With DFT (r2SCAN), we obtain for monoclinic KGaC2N4 [C2/m] a total magnetic moment per atom of 0.00 μB/atom. Calculations on cubic potassium hexachloromanganate(IV) (K2MnCl6) [Fm-3m] with r²SCAN+U yield a total magnetic moment per atom of 0.00 μB/atom. Calculations on FeNiGe [Cmcm] with DFT (r2SCAN) yield a total magnetic moment per atom of 0.00 μB/atom. Calculations on tetragonal CaAgTeF [P4/nmm] with r²SCAN+rVV10 yield a total magnetic moment per atom of 0.00 μB/atom. With DFT-LDA, we obtain for orthorhombic silver phosphate (Ag3PO4) [Cmc21] a total magnetic moment per atom of 0.00 μB/atom. Calculations on hexagonal ScLuB4 [P6/mmm] with DFT (r2SCAN) yield a total magnetic moment per atom of 0.00 μB/atom. Calculations on orthorhombic V2NaO5 [Pmmn] with r²SCAN+rVV10 yield a total magnetic moment per atom of 0.00 μB/atom. Calculations on orthorhombic rubidium tetrafluoroberyllate (Rb2BeF4) [Pnma] with DFT (r2SCAN) yield a total magnetic moment per atom of 0.00 μB/atom.